Calculated properties

Compound; Symmetry; System; Theory; Cohesive energy [eV per atom]
KBH₄; No. 137; geometry: r2SCAN; diffusion Monte Carlo; 3.21